compound  system  theory  remark  bond distance R(O–Hf) [angstrom]  surface–adsorbate O–Hf bond length [angstrom]
hydroxylated monoclinic HfO2(-111), with 2.3 terminal OH and 2.3 bridging OH per nm²  surface O atom (bonded to Hf, and to Hf of the adsorbate; 0.3 Å above the adsorbate-free surface's top heavy atom; one of 2 alike) beside the adsorbed product of the step O-H* + (O)2Hf(NMe2)2* → (O)3Hf(NMe2)* + HNMe2 (earlier: Hf(NMe2)4 binds at O-H and loses NMe2 as HNMe2, then the grafted group loses NMe2 as HNMe2 to another O-H), coverage 0.76 per nm²  r2SCAN+rVV10  the product may have lower forms  2.02  1.89